DFT results

## Rb3Bi3NpS8 (R-3m)
r2SCAN+rVV10 results
in-plane (ab) electron effective mass: 9.1 mₑ

## Ni3Mn2Ti(PO4)6 (P1)
r2SCAN+U results
electron eff. mass (20° off the (100) normal): 20 mₑ

## Ra2LaNbO6 (C2/m)
r2SCAN results
electron effective mass me* along the b direction: 0.61 mₑ
effective electron mass at 4° to the c direction: 0.63 mₑ
electron eff. mass (4° off the (100) normal): 1.6 mₑ

## C17H14Cu2I2NP (P-1)
r2SCAN+rVV10 results
electron m* at 7° relative to the a axis: 3.9 mₑ
effective electron mass at 18° to the c direction: 6.3 mₑ
effective mass of electrons (18° from the normal to the a–c plane): 9.2 mₑ

## Cs2Ag2TiS4 (P42/mcm)
r2SCAN+rVV10 results
in-plane (ab) electron effective mass: 0.95 mₑ
electron effective mass along c: 1.1 mₑ

## ordered BaTe0.25Se0.75 (Pmmm)
r2SCAN+rVV10 results
electron effective mass me* along the b direction: 0.40 mₑ
effective electron mass in the a direction: 0.43 mₑ
electron effective mass along c: 0.43 mₑ

## BaCO3 (R3m)
r2SCAN results
in-plane (ab) electron effective mass: 1.1 mₑ
electron effective mass along c: 1.3 mₑ

## TmYH2Br4 (P-6m2)
r2SCAN+rVV10 results
in-plane (ab) electron effective mass: 2.1 mₑ
electron effective mass along c: 1.3 mₑ